DFT results

HSE06+D3 predicts that Al3InBr12 (C2) has an E$_{mix}$ (ref. InBr$_{3}$ and AlBr$_{3}$, both C2/m) of 4.876 meV per atom.